## Si, platinum-sulfur pair (Pt_Si–S_Si), charge 0, spin 1, about C3v symmetry, nucleus: Si with 4 Si at 2.36 Å, 5.94 Å from the atom with the most spin, mean of 6 alike
r²SCAN on HSE06 geometries results
remark: the ground state is unsure; sensitive to the k-mesh; rough, as it's sensitive to the k-mesh; the isotropic part lacks core polarization
isotropic HFCC of ²⁹Si: -21.4 MHz
b(²⁹Si) (A∥ = a + 2b): -2.22 MHz

## 4H-SiC, silicon-titanium pair (Si_C–Ti_Si), 4H polytype, charge -1, spin 1/2, on the quasi-cubic site of C and the quasi-cubic site of Si, about Cs symmetry, nucleus: Si with 4 C at 1.83 to 1.90 Å, 3.23 Å from the atom with the most spin, mean of 2 alike
DD-PBE0 on HSE06 geometries results
remark: the isotropic part lacks core polarization
isotropic HFCC of ²⁹Si: -23.6 MHz
b(²⁹Si) (A∥ = a + 2b): -1.09 MHz